crystal	space group	functional	optical absorption per unit volume of a small spherical particle in water between 400 and 700 nm [μm²/μm³]	optical absorption per unit volume of a small spherical particle in water between 700 and 1350 nm [μm²/μm³]
Ti2Pd9Ge	P4/mmm	DFT-r2SCAN	8.9	2.5